O-adsorbed Ru(101̄0) (θ = 13.1 O/nm², initially adsorbate-free surface), 0.92 nm² supercell
functional: r2SCAN+rVV10
remark: from a provisional projection; r2SCAN+rVV10's magnetism here may be an artefact
bond-averaged O-Ru ICOHP for added O atoms with Ru coordination number 3: -3.32 eV
mean oxygen–ruthenium bond order (ICOBI) for added oxygen bound to 3 Ru: 0.47